Crystal & Case & Theory & Remark & Result \\
\hline
OH-terminated amorphous SiO2 (4.1 OH nm⁻²) & etch step (*O)3SiF + H2(g) → (*O)2SiHF + *OH (H2 breaking the Si-O back bond), Si center, neighbors before reaction F (1.58 Å), O (1.60 Å), O (1.61 Å) and O (1.63 Å), scission of the 1.63 Å bond, 1.45 nm² cell & HSE06-D3(BJ)//r2SCAN+rVV10 with a ωB97M-V cluster correction & not checked against measurements; one patch of a glass that a learned potential made; one site of one small amorphous model; the reference surface relaxed to a lower form; the surface is metastable, as it has a lower form & adsorption energy E_ads before reaction (negative = exothermic) -0.07 eV; E(product) − E(separated reactants) 0.12 eV \\
amorphous HfO2 surface with an OH density of 6.7 nm⁻² & reaction [CHO2]* + HfCl4 → Cl* + [CHO2]HfCl3* at a full inhibitor layer of HCOOH (bound by HCOOH + OH* → CHO2* + H2O; 6.7 per nm²), less one molecule per cell,, surface cell area 1.19 nm² & ωB97M-V//r2SCAN+rVV10 & not checked against measurements; in the adsorbed product the ligand only bridges to the surface; one patch of a glass that a learned potential made; other bonds change too & energy change of reaction from isolated reactants to adsorbed products -1.45 eV \\